Computed values

According to HSE06 on r2SCAN geometries, a Zn atom (bonded to 4 O; 3.05 Å from the defect) at an O vacancy holding one H (charge -1; as H on metal; the missing O was bonded to 1 In, 1 Ga and 2 Zn; nearest metals Zn at 1.6 Å, In at 1.6 Å, Zn at 2.1 Å, Zn at 2.4 Å and Ga at 2.9 Å) in amorphous 1:1:4 indium-gallium-zinc oxide (remark: such values missed their lab check; a learned potential made the glass; it may ionize in a larger cell; metals trap two of the electrons, and in HSE06 such forms are almost never as stable as charge +1) has an electric quadrupole interaction constant C_Q(⁶⁷Zn) of 14.4 MHz.